Calculated properties

Calculations on the reaction SiBrCl3* → SiCl3* + Br* on Si-terminated Mo3Si(110) with RPBE//rev-vdW-DF2 (remark: not checked against measurements; an adsorbed state has a lower form, perhaps behind a barrier) yield a reaction energy with each species adsorbed separately of -1.04 eV.